Simulation summary

We ran DFT-LDA on La4Bi3Te in Fmmm, no. 69 and found that its mean density of states in a window of roughly ±0.4 eV centred on EF is 0.321 states/eV per atom.

When La4Ge2SSe in Imma, no. 74 (Imma site ordering, fraction of unlike pairs = 62%) is calculated with DFT (r2SCAN) (remark: doubtful), the mean density of states in a window of roughly ±0.4 eV centred on EF is 0.330 states/eV per atom.

When Nb3NiO8 in Cm, no. 8 is calculated with hybrid DFT (HSE06), the mean density of states in a window of roughly ±0.4 eV centred on EF is 0.092 states/eV per atom, the spin polarisation near the Fermi level is -0.15 % and the max. atomic spin moment ms is 1.738 Bohr magnetons.

When Ru4CoPt3Al8 in I4/mmm, no. 139 is calculated with DFT (PBEsol), the mean density of states in a window of roughly ±0.4 eV centred on EF is 0.194 states/eV per atom.

When MnFe2Si in P4/mmm (spins parallel) is calculated with r2SCAN-L, the mean density of states in a window of roughly ±0.4 eV centred on EF is 0.628 states/eV per atom, the spin polarisation near the Fermi level is 67.82 % and the max. atomic spin moment ms is 2.735 Bohr magnetons.

When Sc8AsP5Se2 in Immm (on the lattice of Sc8AsP5S2) is calculated with hybrid DFT (HSE06), the mean density of states in a window of roughly ±0.4 eV centred on EF is 0.197 states/eV per atom.

When HfTa2TiO8 in P2/m (at 5 GPa) is calculated with DFT (r2SCAN), the mean density of states in a window of roughly ±0.4 eV centred on EF is 0.294 states/eV per atom, the spin polarisation near the Fermi level is 66.50 % and the max. atomic spin moment ms is 0.885 Bohr magnetons.

We ran HISS on TiWS2Se2 in P-3m1, no. 164 (biaxially strained by +0.5% in the (0001) plane) and found that its mean density of states in a window of roughly ±0.4 eV centred on EF is 0.166 states/eV per atom.

When VCu2 in Cmcm, no. 63 is calculated with DFT-LDA, the mean density of states in a window of roughly ±0.4 eV centred on EF is 0.962 states/eV per atom.

We ran DFT (r2SCAN) on Ni9ZnSb2 in I4/mmm (I4/mmm order with 67% unlike pairs) and found that its mean density of states in a window of roughly ±0.4 eV centred on EF is 0.822 states/eV per atom and its energy relative to the P4/mmm ordering is 7.770 meV/atom.

When WRh in Amm2 (on the lattice of CrRh) is calculated with hybrid DFT (HSE06), the mean density of states in a window of roughly ±0.4 eV centred on EF is 0.574 states/eV per atom.

We ran MGGAC on Cs2CrClBr5 in I4mm, no. 107 (spins antiparallel between neighbouring (110) planes) and found that its mean density of states in a window of roughly ±0.4 eV centred on EF is 1.361 states/eV per atom, its spin polarisation near the Fermi level is -1.69 % and its max. atomic spin moment ms is 2.852 Bohr magnetons.

When NbW3NiSi7 in Pmm2, no. 25 is calculated with DFT-LDA, the mean density of states in a window of roughly ±0.4 eV centred on EF is 0.531 states/eV per atom.

When Ir8Ni3 in C2/m (+1.5% uniaxial strain along [001]) is calculated with DFT (PBEsol), the mean density of states in a window of roughly ±0.4 eV centred on EF is 1.196 states/eV per atom, the elastic strain energy is 3.107 meV/atom and the σ (uniaxial, tension positive) is 5.138 GPa.

We ran DFT (r2SCAN) on ZrTaGeSn in P3m1, no. 156 and found that its mean density of states in a window of roughly ±0.4 eV centred on EF is 0.509 states/eV per atom.

We ran DFT (r2SCAN) on V3Rh2 in C2/c, no. 15 and found that its mean density of states in a window of roughly ±0.4 eV centred on EF is 1.077 states/eV per atom.

When Zr4VMo5Ir2 in Amm2, no. 38 is calculated with vdW-DF-cx, the mean density of states in a window of roughly ±0.4 eV centred on EF is 0.838 states/eV per atom.

When V2MoTe6 in P-1, no. 2 is calculated with DFT (r2SCAN) (remark: doubtful), the mean density of states in a window of roughly ±0.4 eV centred on EF is 0.499 states/eV per atom, the spin polarisation near the Fermi level is 24.64 % and the max. atomic spin moment ms is 1.660 Bohr magnetons.

When Ni12SnSi3 in P4/mmm is calculated with BEEF-vdW, the mean density of states in a window of roughly ±0.4 eV centred on EF is 0.730 states/eV per atom.

We ran vdW-DF2 on Sc2In4Te3S5 in Pm (+2.25% shear strain between [100] and [010]) and found that its mean density of states in a window of roughly ±0.4 eV centred on EF is 0.325 states/eV per atom.

We ran DFT-LDA on Co4Ga in I4/m, no. 87 (FM) and found that its mean density of states in a window of roughly ±0.4 eV centred on EF is 1.322 states/eV per atom, its spin polarisation near the Fermi level is -47.80 % and its max. atomic spin moment ms is 1.271 Bohr magnetons.

We ran DFT (PBEsol) on Co5PdAl6 in Cmmm, no. 65 and found that its mean density of states in a window of roughly ±0.4 eV centred on EF is 0.517 states/eV per atom, its spin polarisation near the Fermi level is 17.30 % and its max. atomic spin moment ms is 0.301 Bohr magnetons.

We ran hybrid DFT (HSE06) on Sc3HfAg4 in P4/mmm, no. 123 and found that its mean density of states in a window of roughly ±0.4 eV centred on EF is 0.671 states/eV per atom.

When Ca8Li6AlCd in Cmmm is calculated with DFT (PBEsol), the mean density of states in a window of roughly ±0.4 eV centred on EF is 0.806 states/eV per atom.

We ran LAK on Ta4MoRuC2N4 in Cm, no. 8 (biaxially strained by +1.5% in the (001) plane) (remark: doubtful: the cells may differ in a second way, such as a distortion that only some of them made, so their differences needn't come from the stated change) and found that its mean density of states in a window of roughly ±0.4 eV centred on EF is 0.422 states/eV per atom.

We ran DFT-LDA on Mg2CaBN3 in P63/mmc, no. 194 and found that its mean density of states in a window of roughly ±0.4 eV centred on EF is 0.206 states/eV per atom.

When MnPt7 in I4/mmm, no. 139 is calculated with DFT (r2SCAN), the mean density of states in a window of roughly ±0.4 eV centred on EF is 1.033 states/eV per atom and the max. atomic spin moment ms is 4.138 Bohr magnetons.

When NbPt3 in P21/m, no. 11 is calculated with DFT (PBEsol), the mean density of states in a window of roughly ±0.4 eV centred on EF is 0.521 states/eV per atom.

We ran rev-vdW-DF2 on NbW2MoS8 in Pmm2, no. 25 (under +3.6% shear between [001] and [100]) and found that its mean density of states in a window of roughly ±0.4 eV centred on EF is 0.299 states/eV per atom, its elastic strain energy is 5.988 meV/atom and its shear stress σs is 2.960 GPa.

When Ir3CuAl4 in P4/mmm, no. 123 is calculated with r2SCAN+SOC, the mean density of states in a window of roughly ±0.4 eV centred on EF is 0.198 states/eV per atom.

When Mo10Si6C in P-31m, no. 162 (at the lattice parameters of Nb10Si6C) is calculated with DFT (PBEsol), the mean density of states in a window of roughly ±0.4 eV centred on EF is 0.893 states/eV per atom.

When PtNi15 in P-6m2 is calculated with DFT (r2SCAN), the mean density of states in a window of roughly ±0.4 eV centred on EF is 1.333 states/eV per atom, the spin polarisation near the Fermi level is -78.30 % and the max. atomic spin moment ms is 0.819 Bohr magnetons.